Simulation summary

## PtSn3S8 (No. 164)
HSE06+D3 results
hole mass (harmonic mean over directions): 0.711 m_e
energy of mixing from SnS2 and PtS2 in the P-3m1 structure: -9.905 meV/atom

## ZnCdMgSe3 (No. 156)
HSE06 results
calculated widest gap near the Fermi level: 2.063 eV
calculated gap between filled and empty levels: 2.063 eV

## V3Te2 (No. 139), two-dimensional crystal, 3-layer
rVV10 results
remark: doubtful
cleavage energy: 0.52 J/m²

## AlZnLa (No. 44), neutral La vacancy (V_La) (site 1 of 2), 24 atoms/cell
LDA results
remark: doubtful: the average over energy may be far from the value at the Fermi level itself, and can even change the other way
density of states within about 0.4 eV of the Fermi level: 0.585 states/eV per atom

## zircon (ZrSiO4), Zr-site Ga (Ga_Zr), 1 out of 6
r2SCAN results
remark: doubtful: the moment doesn't fit the electron count, so bands are partly filled on this k-mesh
net spin moment of the cell: 0.776 μB
largest spin moment on one atom: 0.061 μB

## Zr2HfN (No. 71), neutral Hf vacancy (V_Hf), 36-site supercell, all Δμ = 0 relative to the elemental phases
r2SCAN results
formation energy: 3.94 eV

## tetragonal SrTiO3 (I4/mcm), V substituting for Sr, 1 in 8
HSE06 results
calculated gap between filled and empty levels: 1.437 eV
net spin moment of the cell: 3 μB

## AgCu2Zn3 (P4/mmm)
SevenNet-l3i5 (machine-learned potential) results
remark: doubtful: it relaxed to a cell whose proportions differ from the given one's by over 8%
formation energy: -0.09 eV per atom